{"formula": "monoclinic HfO2", "case": "In(Hf)–H(i) complex, net spin 0 μB at charge 0 and 1 μB at charge -1", "xc": "HISS", "remark": "one charge is never the lowest (negative U); this method missed its lab check", "acceptor level (0/1-) above Ev [eV]": 6.37, "acceptor level (0/1-) below Ec [eV]": 0.20}
{"formula": "a-GaZnO (Ga:Zn = 2:1)", "case": "O atom (bonded to 2 Ga and 1 Zn; 2.59 Å from the defect) at interstitial H (charge -1; as H on metal; nearest metals Ga at 1.6 Å, Ga at 2.5 Å, Ga at 2.9 Å, Ga at 3.0 Å and Ga at 3.2 Å)", "xc": "r2SCAN meta-GGA", "remark": "such values missed their lab check; a learned potential made the glass; usually not the lowest form at this charge", "¹⁷O quadrupole coupling C_Q (eQV_zz/h) [MHz]": 4.89, "EFG tensor asymmetry": 0.46}
{"formula": "short-circuited Ru(0001)/Pca2_1-ZrO2(111)/Ru(0001) heterostructure", "case": "6 cation planes thick, hcp Ru strained to fit the film, abrupt single-domain model, polarization counted from cubic fluorite, with 1/2 O removed for each outermost cation at its top interface, polarized toward the top interface", "xc": "r2SCAN+rVV10", "remark": "not checked against measurements", "Pz(mid-film structure) − Pz(cubic fluorite) at zero field [μC/cm2]": 29.5, "electric flux density D at mid-thickness of the film [μC/cm2]": 29.1, "through-thickness strain in the middle of the film relative to bulk strained to the same in-plane lattice [%]": 0.1, "bulk value of the average out-of-plane cation–anion polar shift [Å]": 0.17}
{"formula": "amorphous In-Ga oxide (In:Ga = 3:1)", "case": "In atom (bonded to 5 O; 3.23 Å from the defect) at interstitial H (charge -1; as a hydroxyl; nearest metals In at 2.6 Å, In at 2.6 Å, In at 2.9 Å, In at 3.2 Å and In at 3.5 Å)", "xc": "r2SCAN meta-GGA", "remark": "such values missed their lab check, which had only other elements; a learned potential made the glass; metals trap two of the electrons, and in HSE06 such forms are almost never as stable as charge +1", "indium-115 quadrupolar coupling C_Q [MHz]": 335, "EFG tensor asymmetry": 0.19}
{"formula": "shorted ferroelectric capacitor of (001)-oriented HfO2 (space group Pca2_1) with NiO2-terminated LaNiO3(001) electrodes", "case": "8 cation planes thick, cubic perovskite LaNiO3 strained to fit the film, abrupt single-domain model, polarization counted from cubic fluorite", "xc": "spin-polarized r2SCAN+rVV10 on geometries relaxed without spin", "remark": "the same calculation in r2SCAN+rVV10 missed its lab check; the electrode is strained by up to 6.6%; an electrode reconstructed; sensitive to spin; a band edge is near the Fermi level in r2SCAN+rVV10, so carriers may spill into the film; includes any change in the interface's bonding", "ferroelectric modulation of the electron barrier height (polarisation away from minus towards the electrode) [eV]": 0.11}
{"formula": "amorphous InGaZnO4 with 6.9 OH per nm²", "case": "band of the bend of OH bonded to two Zn (mixed with the W-F stretch of F bonded to W; the lower in wavenumber of 2 such; one mode per cell) at the reacting site before the step O-H* + O-WF5* → (O)2WF4* + HF (earlier: WF6 binds at O-H and loses F as HF), 1.2 nm² cell", "xc": "GGA-PBEsol", "remark": "such values missed their lab check in r2SCAN+rVV10; one small patch, and a learned potential made the glass", "ν̃_harm [1/cm]": 666}
{"formula": "t-phase ZrO2 (P42/nmc) with 6.25% Na (cation-site basis) and 4.69% compensating O vacancies (O-site basis)", "case": "stress-free, one quasi-random Zr30Na2O61 cell", "xc": "r2SCAN+rVV10", "average QTAIM atomic charge of Na [e]": 0.88, "average QTAIM atomic charge of Zr [e]": 2.69, "average QTAIM atomic charge of O [e]": -1.35}
{"formula": "a-InGaO (In:Ga = 2:1)", "case": "In atom (bonded to 5 O; 3.90 Å from the defect) at an O vacancy (charge 0; the missing O was bonded to 2 In and 1 Ga; nearest metals In at 1.7 Å, Ga at 1.9 Å, In at 2.4 Å, In at 3.4 Å and In at 3.4 Å)", "xc": "HSE06 on r2SCAN geometries", "remark": "such values missed their lab check, which had only other elements; a learned potential made the glass; it may ionize in a larger cell", "indium-115 quadrupolar coupling C_Q [MHz]": 378}
{"formula": "silver segregated at the Ru(0001)∥Ta-terminated WC-type TaN(0001) coincidence interface", "case": "one solute atom per 1.01 nm², matched at 16:13 surface cells, rotated by 13.9°, TaN strained by 2.2% and 2.2%", "xc": "GGA-PBEsol", "remark": "the same calculation in r2SCAN missed its lab check; an idealized interface, with no sites tried inside the TaN; the conductor would break within itself first", "Rice-Wang ΔW_sep per solute, solute retained on the cleaved TaN surface (< 0 embrittling) [eV]": -1.64}
{"formula": "the reaction N2H4* → 2 NH2* on Mo(110) precovered with 2.3 (EtCp) per nm²", "case": "1.75 nm² cell", "xc": "RPBE//rev-vdW-DF2", "remark": "not checked against measurements", "reaction energy at infinite separation of the adsorbed species [eV]": -2.07}
{"formula": "wurtzite AlN", "case": "S(N)–Zn(Al) complex, in its lowest form at each charge", "xc": "DD-r2SCAN", "remark": "not checked against measurements", "donor level (1+/0) above Ev [eV]": 0.81, "pressure derivative of the (+1/0) level position above the valence-band maximum [meV/GPa]": -4, "d(EC − ET)/dp, +1/0 level [meV/GPa]": 48}
{"formula": "Ge(111):H (1 H per top Ge)", "case": "etch step (*Ge)SiH2Cl + H2O(g) → *GeH + SiH2Cl(OH)(g) (H2O breaking the last Si-Ge back bond), 1.25 nm² cell", "xc": "r2SCAN+rVV10", "remark": "so low a frequency is only rough", "TS imag. freq. (lower limit) [1/cm]": 103}